the aqueous cleavage of the Ge-Si bond of GeH3-SiH3 (a cluster model of SiGe) by HF2⁻ with NH4⁺, 3 further explicit waters, etchant at 1 mol/L, its parts already together, direct path with no adduct | r²SCAN-D4/SMD//B3LYP-D4 (remark: this method missed its lab check; the change with temperature is unreliable; ωB97M-V's barriers for Ge and SiGe are far above those from measured etch rates) | base-10 logarithm of the per-bond Eyring rate in s⁻¹ at 80 °C and a pre-associated etchant concentration of 1 mol L⁻¹: -11.7
splitting of the silicon–nitrogen bond of SiF$_{2}$-NH in the SiF$_{2}$NH(SiH$_{2}$NH) ring, a molecular model of silicon nitride, on reaction with HF$_{2}$⁻ in water, associative attack at 1 molar etchant, with 3 more water molecules included explicitly | DLPNO-CCSD(T)/CBS//B3LYP-D4 plus ωB97M-V/SMD solvation (remark: this method missed its lab check; the change with temperature is unreliable; rough, as its top isn't a saddle; ωB97M-V's Si-N barriers are far below those from measured etch rates) | base-10 logarithm of the per-bond Eyring rate in s⁻¹ at 80 °C and an etchant concentration of 1 mol L⁻¹: 7.1